Computed values

[HSE06 hybrid DFT] monoclinic Pb₄CdTe₅ (#12), at 6 GPa: calculated band gap = 0.4 eV